- MgCd3I8, sheet: DFT-PBEsol (remark: doubtful: it includes the strain energy of another functional's geometry) energy of mixing from CdI2 and MgI2 as such sheets 1.883 meV/atom
- Mg3CdI8, sheet: revTPSS (remark: doubtful: it includes the strain energy of another functional's geometry) energy of mixing from CdI2 and MgI2 as such sheets 1.725 meV/atom
- MgCdI4, sheet: PET-OMAD-S (machine-learned potential) (remark: doubtful: the cell and its end members may not have kept one structure) energy of mixing from CdI2 and MgI2 as such sheets 1.141 meV/atom